First-principles data

| formula | space group | theory | CIELAB lightness L* | color coordinate a* | b* | chroma in the CIE L*a*b* colour space |
|---|---|---|---|---|---|---|
| SnAu4Mg2 | C2/m | r2SCAN | 91 | -1 | 1 | 1 |
| Bi2GaCa | P4/mmm | r2SCAN+rVV10 | 89 | 1 | 2 | 2 |
| CuIr4Ti5 | P4/mmm | r2SCAN | 71 | 0.00 | -4 | 4 |
| AuAg2Sc | Pmmn | r2SCAN | 78 | -1 | 8 | 8 |
| Ba3CaZn8 | P3m1 | r2SCAN | 82 | -1 | 2 | 2 |
| SnAuPdSc | F-43m | r2SCAN | 78 | 2 | 21 | 21 |
| GaPdNi | Cm | r2SCAN | 81 | 1 | 6 | 6 |
| YLaCa2Te4 | P2/m | r2SCAN+rVV10 | 44 | 3 | -14 | 15 |
| Fe3Rh4Al | Pmmm | r2SCAN | 79 | 1 | 0.00 | 1 |
| Nb6CoAl | Pm-3 | r2SCAN | 84 | 3 | 2 | 3 |
| V4CuAuC2 | P-6m2 | r2SCAN | 81 | 0.00 | 6 | 6 |
| ZnZr2As | Amm2 | r2SCAN | 71 | 6 | 0.00 | 6 |
| AuPt2Zr | I4/mmm | r2SCAN | 77 | 2 | -4 | 5 |
| Rh3Ga2Al | P4/mmm | r2SCAN | 72 | 0.00 | -3 | 3 |
| La6TeSe3S2 | C2/m | r2SCAN+rVV10 | 55 | 12 | 14 | 18 |
| Rh2Fe3 | I4/mmm | r2SCAN | 80 | 0.00 | -2 | 2 |
| ZnIrCaSr | R3m | r2SCAN+rVV10 | 74 | 4 | -7 | 8 |
| PrMo6Se8 | R-3 | r2SCAN | 71 | 1 | -1 | 2 |
| Zn2Au4MgBa | R-3m | r2SCAN | 85 | 10 | 2 | 10 |
| ZnAg4Mg2 | Cmmm | r2SCAN | 89 | 5 | 2 | 6 |
| Sc3Ni7Cu2 | R-3m | r2SCAN | 83 | 2 | 5 | 5 |
| Rh3Ba4C5 | C2/m | r2SCAN | 68 | -5 | 1 | 5 |
| FeZnGe | Pmmm | r2SCAN | 78 | -2 | -4 | 5 |
| Be3Pt4Ta | P4/mmm | r2SCAN | 79 | 1 | 3 | 3 |
| BaCuMg2Se4 | Cmcm | r2SCAN | 43 | 5 | -10 | 11 |
| Ga3AuSr4 | Pmm2 | r2SCAN | 72 | 5 | 0.00 | 5 |
| CoNb2Zr | P21/m | r2SCAN | 83 | 1 | 5 | 5 |
| CuPdTi | Pnma | r2SCAN | 76 | 0.00 | 1 | 1 |
| SrMgPd | P4/nmm | r2SCAN | 83 | 4 | 12 | 13 |
| Ni2Ca5Sb | I4/mcm | r2SCAN | 70 | 1 | 3 | 3 |
| Hf5Sb | C2/m | r2SCAN | 77 | 3 | 2 | 3 |
| Zn5Hf4Y | P4/mmm | r2SCAN | 79 | 0.00 | 2 | 2 |